Simulation summary

We ran r²SCAN on tetragonal scheelite bismuth vanadium tetraoxide (I4₁/a) and found that its modulus of elasticity in shear is 47 GPa and its E-modulus is 126 GPa.
When Pb₂Pd₂K (C2/m) is calculated with r²SCAN, the modulus of elasticity in shear is 12 GPa and the E-modulus is 33 GPa.
When ThNBr (thorium nitride bromide) (P4/nmm) is calculated with r²SCAN, the modulus of elasticity in shear is 28 GPa and the E-modulus is 68 GPa.
When Pb(OH)Cl (Pnma) is calculated with r²SCAN, the modulus of elasticity in shear is 11 GPa and the E-modulus is 30 GPa.
We ran PBEsol on half-Heusler PdMgSb and found that its modulus of elasticity in shear is 33 GPa and its E-modulus is 89 GPa.
When NiV₂ (P4₂/mnm) is calculated with r²SCAN, the modulus of elasticity in shear is 113 GPa and the E-modulus is 288 GPa.
When Ga₂ZnGeN₄ (Pmn2₁) is calculated with r2SCAN+rVV10, the modulus of elasticity in shear is 108 GPa and the E-modulus is 274 GPa.
When TlBS2 (R-3m) is calculated with r2SCAN+rVV10, the modulus of elasticity in shear is 14 GPa and the E-modulus is 37 GPa.
When TaScB₄ (Immm) is calculated with r²SCAN, the modulus of elasticity in shear is 257 GPa and the E-modulus is 580 GPa.
When AuRh₂Zr (P4/mmm) is calculated with r²SCAN, the modulus of elasticity in shear is 99 GPa and the E-modulus is 256 GPa.
We ran r²SCAN on Ni₂LaB₂ (I4/mmm) and found that its modulus of elasticity in shear is 48 GPa and its E-modulus is 127 GPa.
When OsInBa₂O₆ (Fm-3m) is calculated with r²SCAN, the modulus of elasticity in shear is 87 GPa and the E-modulus is 220 GPa.
We ran r2SCAN+rVV10 on MgSc₂O (P6₃/mmc) and found that its modulus of elasticity in shear is 47 GPa and its E-modulus is 118 GPa.
We ran r2SCAN+D4 on I-copper tungsten sulfide and found that its modulus of elasticity in shear is 20 GPa and its E-modulus is 50 GPa.
When Y₃SbTe₂ (Immm) is calculated with r2SCAN+rVV10, the modulus of elasticity in shear is 34 GPa and the E-modulus is 87 GPa.
We ran r2SCAN+rVV10 on BaB₆ (barium boride) (Pm-3m) and found that its modulus of elasticity in shear is 141 GPa and its E-modulus is 323 GPa. Measurements on it find a Young's modulus of 385.4 GPa (293 K).